First-principles data

Task: estimate the Boltzmann equation in r2SCAN result for Ti3Ru2CuSb3 in Imm2 (temperature: 300).
Answer: κl,avg at T = 300 K (r²SCAN) 11.93 W/m-K

Task: estimate the Boltzmann equation in r2SCAN result for ZrRuTe in F-43m, #216 (temperature: 300).
Answer: κl,avg at T = 300 K (r²SCAN) 18.4 W/m-K

Task: estimate the Boltzmann equation in r2SCAN result for KYO2 in R-3m, #166 (temperature: 300).
Answer: κl,avg at T = 300 K (r²SCAN) 8.8 W/m-K, lattice contribution to the thermal conductivity along the least conducting axis at 300 K, calculated by solving the BTE with the r²SCAN functional 4.65 W/m-K, lattice thermal conductivity anisotropy ratio κ_max/κ_min at 300 K (BTE, r2SCAN) 2.35, average relative linewidth ⟨Γ/ω⟩ at 300 K from the r2SCAN phonon Boltzmann equation 1.7 % and fractional contribution of intermode tunnelling to κph at T = 300 K from the phonon Boltzmann equation in r2SCAN 2 %

Task: estimate the Boltzmann equation in r2SCAN result for RuTe2 in Pa-3.
Answer: κl,avg at T = 300 K (r²SCAN) 17.1 W/m-K

In the lab, SiC (F-43m) shows a thermal conductivity of 4.9 W/(cm K) (β).
Q: What does Boltzmann equation in r2SCAN give for beta-silicon carbide (temperature: 300)?
A: The κl,avg at T = 300 K (r²SCAN) is 492 W/m-K, the lattice contribution to the thermal conductivity along the least conducting axis at 300 K, calculated by solving the BTE with the r²SCAN functional is 491.71 W/m-K, the lattice thermal conductivity anisotropy ratio κ_max/κ_min at 300 K (BTE, r2SCAN) is 1.00, the average relative linewidth ⟨Γ/ω⟩ at 300 K from the r2SCAN phonon Boltzmann equation is 0.1 % and the fractional contribution of intermode tunnelling to κph at T = 300 K from the phonon Boltzmann equation in r2SCAN is 1 %.

Q: What does Boltzmann equation in r2SCAN give for CuZn2AlS4 in I-4, #82 (temperature: 300)?
A: The κl,avg at T = 300 K (r²SCAN) is 12.5 W/m-K.

Q: What does Boltzmann equation in r2SCAN give for La2AgSBr5 in Cm, #8 (temperature: 300)?
A: The κl,avg at T = 300 K (r²SCAN) is 0.92 W/m-K, the lattice contribution to the thermal conductivity along the least conducting axis at 300 K, calculated by solving the BTE with the r²SCAN functional is 0.35 W/m-K, the lattice thermal conductivity anisotropy ratio κ_max/κ_min at 300 K (BTE, r2SCAN) is 3.98, the average relative linewidth ⟨Γ/ω⟩ at 300 K from the r2SCAN phonon Boltzmann equation is 4.6 % and the fractional contribution of intermode tunnelling to κph at T = 300 K from the phonon Boltzmann equation in r2SCAN is 15 %.

Task: estimate the Boltzmann equation in r2SCAN result for KY2PS2 in P-3m1, #164 (temperature: 300).
Answer: κl,avg at T = 300 K (r²SCAN) 5.8 W/m-K, lattice contribution to the thermal conductivity along the least conducting axis at 300 K, calculated by solving the BTE with the r²SCAN functional 2.91 W/m-K, lattice thermal conductivity anisotropy ratio κ_max/κ_min at 300 K (BTE, r2SCAN) 2.47, average relative linewidth ⟨Γ/ω⟩ at 300 K from the r2SCAN phonon Boltzmann equation 1.1 % and fractional contribution of intermode tunnelling to κph at T = 300 K from the phonon Boltzmann equation in r2SCAN 2 %